DFT results

According to AFQMC, cadmium cyanamide (CdCN2) (R-3m, no. 166) has a cohesive energy of 4.518 eV/atom. At the AFQMC level, AgGaSeS (Pmm2, no. 25) (1 + 1 superlattice) shows a cohesive energy of 3.414 eV/atom. At the AFQMC level, indium(I) bromide (InBr) (Fm-3m, no. 225) shows a cohesive energy of 2.751 eV/atom. According to AFQMC, cadmium metasilicate (CdSiO3) (Pm-3m, no. 221) has a cohesive energy of 4.873 eV/atom. According to AFQMC, InSeS (C2/m) has a cohesive energy of 3.328 eV/atom.